PBE0-D3(BJ)//ωB97X-D3(BJ) run on gas-phase pre-insertion complex of RuCl2(CO)3 and SiCl2 leading to Ru(SiCl3)Cl(CO)3, singlet (remark: not checked against measurements) finished: enthalpy at 298 K relative to the separated reactants = -135.4 kJ/mol
ωB97X-D3(BJ) run on gas-phase abstraction Rh(EtCp)(CO)2 + H → Rh(cyclo[C(CHCH3)CHCHCHCH])(CO)2 + H2 finished: activation entropy at 298 K and 1 bar (from separated reactants, doublet path) = -97.9 J/(mol K), zero-point contribution to the activation enthalpy (from separated reactants, doublet path) = -6.9 kJ/mol
r2SCAN meta-GGA run on amorphous In-Ga-Zn oxide (In:Ga:Zn = 1:4:1), Ga atom (bonded to 4 O; 3.72 Å from the defect) at interstitial H (charge -1; as a hydroxyl; nearest metals In at 2.4 Å, Ga at 2.5 Å, Ga at 2.7 Å, In at 2.8 Å and In at 2.8 Å) (remark: such values missed their lab check; a learned potential made the glass; metals trap two of the electrons, and in HSE06 such forms are almost never as stable as charge +1; includes a lasting rearrangement of the glass) finished: quadrupole coupling C_Q of ⁷¹Ga = -12.4 MHz, field-gradient asymmetry η = 0.60
r2SCAN meta-GGA run on a-InZnO (In:Zn = 5:1), O atom (bonded to 3 In; to 4 In without the defect; 3.32 Å from the defect) at interstitial H (charge -1; as a hydroxyl; nearest metals In at 2.6 Å, In at 3.0 Å, In at 3.0 Å, In at 3.3 Å and In at 3.3 Å) (remark: not checked against measurements; a learned potential made the glass; the structure isn't a minimum in HSE06; it may ionize in a larger cell; metals trap two of the electrons, and in HSE06 such forms are almost never as stable as charge +1; includes a lasting rearrangement of the glass; without the cell's charged background, about 0.2 eV higher per unit of positive charge; with the core hole its sign may differ) finished: initial-state O 1s binding-energy shift (relative to its element's mean in the defect-free film) = 0.21 eV, initial-state O 1s binding-energy shift (relative to the same atom without the defect) = 0.36 eV
PBEsol on HSE06+D3(BJ) geometries run on amorphous HfO2 on monolayer WSe2, O dangling bond (backed by one Hf) with Cl in place of the O (charge 0; 1.2 Å into the amorphous HfO2 from the interface; nearest its centre are Cl at 0.0 Å, Hf at 2.4 Å and O at 3.0 Å) in a stack (remark: atoms' shifts narrowly missed their lab check; one small model of the interface) finished: initial-state Hf 4f binding-energy shift caused by the defect (one atom 2.4 Å from the defect's centre) = 0.40 eV, initial-state O 1s binding-energy shift caused by the defect (one atom 3.0 Å from the defect's centre, the lower in value of 2 sorts there) = -0.21 eV, initial-state O 1s binding-energy shift caused by the defect (one atom 3.0 Å from the defect's centre, the higher in value of 2 sorts there) = 0.09 eV, initial-state Se 3d binding-energy shift caused by the defect (one atom 3.2 Å from the defect's centre) = -0.04 eV, initial-state O 1s binding-energy shift caused by the defect (one atom 3.2 Å from the defect's centre) = -0.05 eV, initial-state Se 3d binding-energy shift caused by the defect (one atom 3.3 Å from the defect's centre) = -0.01 eV
r2SCAN+rVV10 run on a bilayer of GaSe-type GaInSe2 (Se-In-Ga-Se from the bottom) on SnSe2 sliding from AbC AbbA to AbC BccB stacking, sites lettered from the bottom, anions in capitals, strained to a common lattice (remark: not checked against measurements; the shear stress is rough) finished: peak interlayer shear stress (out of AbC AbbA stacking) = 294 MPa
DD-PBE0 on HSE06 geometries run on beta-carborundum, Si-site W (W_Si), 3C polytype, charge +1, spin 1/2, about D2d symmetry, nucleus: Si with 4 C at 1.87 to 1.90 Å, 3.13 Å from the atom with the most spin, mean of 8 alike (remark: the isotropic part lacks core polarization) finished: isotropic ²⁹Si hyperfine coupling a = -46.4 MHz, axial ²⁹Si hyperfine coupling b (A∥ = a + 2b) = -2.99 MHz
HSE06 on r2SCAN+rVV10 geometries run on monoclinic (P21/c) ZrO2 with Ge on 6.25% of the cation sites and Sn on 6.25% of the cation sites, stress-free, one quasi-random Zr28Ge2Sn2O64 cell (remark: not checked against measurements) finished: highest filled level relative to the polar Pca21 phase's (aligned at the anions) = 0.02 eV, lowest empty level relative to the polar Pca21 phase's (aligned at the anions) = -0.25 eV
HSE06 on r2SCAN geometries run on GaP (gallium(III) phosphide) (F-43m), lattice P atom given an initial recoil energy, bonded to 4 Ga, 144-atom cell at 0 K, kicked about 3° off [-1-1-1], 3° from pointing at a bonded neighbour, on a line that passes 0.1 Å from the Ga atom 2.4 Å ahead, one trajectory after a recoil of 14.3 eV (remark: not checked against measurements) finished: energy stored in the relaxed damage = 6.54 eV
r2SCAN meta-GGA run on Pd2Al3 (P-3m1), freestanding 1.05-nm-thick (11-20)-oriented thin film, 5 atomic layers, 300 K, current along [1-100] (remark: not checked against measurements) finished: ballistic conductance per width = 6.56 G₀/nm, ballistic conductance per cross-sectional area = 0.482 ×10¹⁵ S/m², ratio to the bulk's ballistic conductance per area = 0.880, ratio to the bulk's conductivity (at the same constant relaxation time) = 0.535
r2SCAN with a full core hole run on amorphous InGaZnO_x (In/Ga/Zn molar ratio 3/1/2), O atom (neighbours Ga at 1.94 Å (which has 4 O), In at 2.22 Å (5 O), In at 2.22 Å (5 O), In at 2.30 Å (6 O); 1.67 Å from the defect) at an O vacancy (charge +2; the missing O was bonded to 2 In, 1 Ga and 1 Zn; nearest metals In at 2.0 Å, Ga at 2.1 Å, In at 2.6 Å, Zn at 2.8 Å and Zn at 3.2 Å), 1 eV broadening, energy scale calibrated to ZnO's measured peak (remark: such values missed their lab check; a learned potential made the glass; includes a lasting rearrangement of the glass) finished: onset of the O K-edge absorption (where the cross-section reaches 0.25 Mb) = 532.11 eV, centroid of the O K-edge absorption (over 528 to 548 eV) = 537.95 eV, peak energy of the O K-edge absorption (1st of 2 peaks) = 533.6 eV, peak energy of the O K-edge absorption (2nd of 2 peaks) = 539.6 eV
RPBE//r2SCAN+rVV10 run on Ru(10-10) with 4.4 F per nm² on its terrace, etch step *RuF2 + *F → RuF3(g) (the Ru is an adatom, and takes F from the terrace), 0.92 nm² cell (remark: not checked against measurements; its electronic state is in doubt; r2SCAN+rVV10's magnetism here may be an artefact; the open-shell product is less sure) finished: reaction energy (to the separated products) = 3.29 eV, desorption energy of the gaseous product = 3.26 eV
HSE06-D3(BJ)//r2SCAN+rVV10 run on β-ZrF4(100), ligand transfer F* + Zn(CH3)2 → CH3* + ZnF(CH3), which hands CH3 to a top Zr atom (originally bonded to 6 F), 1.54 nm² cell (remark: not checked against measurements) finished: adsorption energy before reaction (negative if bound) = -0.54 eV, reaction energy (from the separated reactants to the separated products) = 1.19 eV, reaction energy (from the separated reactants to the adsorbed products, before desorption) = -0.66 eV, desorption energy of the gaseous product = 1.84 eV
HSE06 on r2SCAN geometries run on amorphous Ga-Zn oxide (Ga:Zn = 1:1), O atom (bonded to 1 Ga and 3 Zn at 1.87 to 2.11 Å), defect-free, quenched sample 7 (remark: such values missed their lab check; a learned potential made the glass) finished: quadrupole coupling C_Q of ¹⁷O = 2.44 MHz
DD-PBE0 on HSE06 geometries run on ZB gallium(III) arsenide, As–Ga complex (As_Ga–Ga_As), charge +1, spin 1/2, about Cs symmetry, nucleus: Ga with 3 As at 2.43 to 2.48 Å and 1 Ga at 2.49 Å, 2.49 Å from the atom with the most spin, mean of 2 alike (remark: probably depends on the cell's size; sensitive to the k-mesh; the isotropic part lacks core polarization) finished: isotropic ⁶⁹Ga hyperfine coupling a = 173 MHz, axial ⁶⁹Ga hyperfine coupling b (A∥ = a + 2b) = 33.6 MHz
HSE06 hybrid DFT run on wurtzite gallium(III) nitride (P63mc), Au interstitial (Au_i), charge +2, spin 1/2, about Cs symmetry, nucleus: Ga with 4 N at 1.94 to 1.96 Å, 3.24 Å from the atom with the most spin (remark: the isotropic part lacks core polarization) finished: isotropic ⁶⁹Ga hyperfine coupling a = -5.74 MHz, axial ⁶⁹Ga hyperfine coupling b (A∥ = a + 2b) = 0.41 MHz
r2SCAN+rVV10 run on Zn0.67Mg0.33O with 8.33% of anion sites occupied by Se, in the layered hexagonal form held flat, stress-free, one quasi-random Zn32Mg16O44Se4 cell finished: effective coordination number of Zn = 3.8, mean bond length of Zn = 2.022 Å, effective coordination number of Mg = 4.6, mean bond length of Mg = 2.039 Å, effective coordination number of Se = 4.9, mean bond length of Se = 2.394 Å
r2SCAN meta-GGA run on amorphous InGaZnO_x (In/Ga/Zn molar ratio 10/1/1), Zn atom (bonded to 4 O; 3.42 Å from the defect) at interstitial H (charge -1; as a hydroxyl; nearest metals Ga at 2.4 Å, In at 2.6 Å, In at 2.7 Å, In at 2.7 Å and In at 3.2 Å) (remark: not checked against measurements; a learned potential made the glass; metals trap two of the electrons, and in HSE06 such forms are almost never as stable as charge +1; includes a lasting rearrangement of the glass; without the cell's charged background, about 0.2 eV higher per unit of positive charge; with the core hole its sign may differ) finished: initial-state Zn 1s binding-energy shift (relative to its element's mean in the defect-free film) = 0.71 eV, initial-state Zn 1s binding-energy shift (relative to the same atom without the defect) = 0.78 eV
r2SCAN meta-GGA run on orthorhombic MgZnO2 (Pmc2₁) doped with In at 3.12% of the Zn sites, i.e. 6.6×10²⁰ In per cm³, ordered alloy, periodic array of neutral dopants, at the undoped r2SCAN lattice, site symmetry m (remark: not checked against measurements) finished: mean nearest-neighbor distance of In = 2.074 Å, shortest nearest-neighbor distance of In = 2.063 Å, longest nearest-neighbor distance of In = 2.090 Å, displacement of In from the lattice site = 0.05 Å, mean nearest-neighbor distance of the replaced atom in the undoped host = 1.982 Å
HSE06 hybrid DFT run on V_Ga-H complex near the interface of SiO2 on polar GaN faces, SiO2/GaN interface 1, gallium-polar (0001) orientation of the GaN, 3.3 Å into the GaN (remark: one site in one model; this method missed its lab check) finished: isotropic N-14 hyperfine coupling of the atom with the most spin (charge state 0) = 15.8 MHz
BEEF-vdW + harmonic transition-state theory on rescaled rev-vdW-DF2 geometries and vibrations run on outward migration of hydrogen at Pd(111), the most weakly bound atom of an adsorbed layer of 15.1 H atoms/nm² (9 per cell), with the others left on the surface, from its most stable site up to 2.15 Å deep to that on the surface, no tunneling (remark: not checked against measurements) finished: log10 of the rate constant in s⁻¹ (200 °C) = 10.5, log10 of the rate constant in s⁻¹ (300 °C) = 10.9, log10 of the rate constant in s⁻¹ (400 °C) = 11.1
ωB97X-D3(BJ) run on the gas-phase ligand exchange TaI5 + SiCl4 → TaClI4 + SiCl3I finished: activation entropy at 298 K and 1 bar (from separated reactants, singlet path) = -179.8 J/(mol K), zero-point contribution to the activation enthalpy (from separated reactants, singlet path) = 1.3 kJ/mol
r2SCAN+rVV10 run on anatase polymorph of TiO2 with substitution of 1 Ti by Sb and 1 O by N in every 16 formula units, lowest arrangement found, stress-free, space group Pm, the ideal anatase cell's axes a ≤ b (remark: not checked against measurements) finished: lattice constant a = 3.781 Å, lattice constant b = 3.791 Å, lattice constant c = 9.595 Å, volume per formula unit = 34.39 Å³
optB88-vdW//rev-vdW-DF2 run on reaction Rh(MeCp)(chd)* → Rh(MeCp)* + chd* on Rh(211) precovered with 11.2 H per nm², 1.78 nm² cell, chd: 1,3-cyclohexadiene (remark: the same calculation in rev-vdW-DF2 missed its lab check on clean surfaces' barriers; an adsorbate's ring lies on the surface, and has nearly left its metal; DFT didn't follow the whole path; an earlier saddle may be higher) finished: activation barrier from the adsorbed reactant = 0.87 eV
HSE06 hybrid DFT run on h-BN (P63/mmc), C on B's site next to N on B's site, at the measured lattice, charge 0, spin 1/2, about C1 symmetry, nucleus: B with 3 N at 1.43 to 1.44 Å, 2.42 Å from the atom with the most spin, the lower in isotropic coupling's size of 2 such finished: quadrupole coupling eQVzz/h of ¹¹B = 3.61 MHz, field-gradient asymmetry η = 0.06, net spin on the atom (in its Voronoi cell) = 0.013 electrons, net s spin on the atom (in its PAW sphere) = 0.003 electrons, net p spin on the atom (in its PAW sphere) = 0.008 electrons
transition-state theory on r2SCAN+rVV10 run on β-Si3N4(0001) with 6.0 NH2 and 6.0 NH per nm², reaction Ta-N-H* + BCl3 → Ta-N-BCl2* + HCl (next cycle's ligand exchange; following N-H* + TaCl5 → N-TaCl4* + HCl and then N-TaCl4* + NH3 → N-TaCl3(NH2)* + HCl and then N-TaCl3(NH2)* + NH3 → N-TaCl2(NH2)2* + HCl and then N-TaCl2(NH2)2* + NH3 → N-TaCl(NH2)3* + HCl and then N-TaCl(NH2)3* + NH3 → N-Ta(NH2)4* + HCl; the grafted Ta is bonded to one NH of the surface), 1.50 nm² cell (remark: this method missed its lab check on barriers; the products lie above the transition state) finished: log10 of the rate constant of crossing the barrier in s⁻¹ (from the adsorbed state, 100 °C) = 0.8, log10 of the rate constant of crossing the barrier in s⁻¹ (from the adsorbed state, 200 °C) = 3.3, log10 of the rate constant of crossing the barrier in s⁻¹ (from the adsorbed state, 300 °C) = 4.9, log10 of the rate constant of crossing the barrier in s⁻¹ (from the adsorbed state, 400 °C) = 6.0
r2SCAN+rVV10 on rescaled r2SCAN geometries run on RhSi (Pnma), interstitial I, I takes a site of Si and pushes that atom out, under 1 bar each of HI and H2, if no compound forms (remark: not checked against measurements; the lowest interstitial has a host atom off its site, which may take a high barrier to reach; the small cell strains the interstitial, raising its energy) finished: log10 of the solubility in I atoms per host atom (100 °C) = -85.5, log10 of the solubility in I atoms per host atom (400 °C) = -49.8, log10 of the solubility in I atoms per host atom (800 °C) = -33.1
DD-PBE0 on HSE06 geometries run on InGaZnO4 (P2/m), Tc on Ga's site, Ga and Zn ordered in rows, charge 0, spin 2, about Cs symmetry, nucleus: Zn with 4 O at 1.97 to 2.03 Å, 3.14 Å from the atom with the most spin, mean of 2 alike finished: quadrupole coupling eQVzz/h of ⁶⁷Zn = 9.79 MHz, net spin on the atom (in its Voronoi cell) = 0.004 electrons
rev-vdW-DF2 run on Ru(cyclo[CCHCHCHCH])Cp adsorbed on Al/Ru-terminated RuAl(110) (remark: this method missed its lab check; an adsorbate's ring lies on the surface, and has nearly left its metal) finished: formation energy (against Ru(s), CH4(g) and H2(g)) = 9.74 eV
r2SCAN on HSE06 geometries run on alpha-quartz germanium oxide (P3121), F–Si complex (F_O–Si_Ge), charge 0, spin 1/2, about C1 symmetry, nucleus: F with 1 Si at 1.60 Å, part of the defect, 2.54 Å from the atom with the most spin (remark: this charge is never the stable one; in a test radical the isotropic part was over 25% off the all-electron value) finished: isotropic ¹⁹F hyperfine coupling a = 666 MHz, axial ¹⁹F hyperfine coupling b (A∥ = a + 2b) = 90.9 MHz
PBEsol on r2SCAN geometries run on an extra Ru atom in amorphous La2Hf2O7, charge +1, mean over cells (remark: not checked against measurements; a learned potential made the glass; a lower path may be missing) finished: barrier to migrate 10 Å from its lowest site = 2.01 eV
HISS run on C_i near SiO2/4H-SiC on the polar (0001) and (0001̄) faces (model 3), 1.9 Å into the 4H-SiC from interface 1, the Si face, (0001), of 4H-SiC against SiO2, bonded to 1 C + 2 Si at charge +2, bonded to 4 Si at charge -2 (remark: one site in one model; shallow levels aren't counted; the defect moves or rebonds away from this site; its depth differs with its charge) finished: stable charge with the Fermi level at the VBM of 4H-SiC = 2 e, stable charge with the Fermi level at the CBM of 4H-SiC = -2 e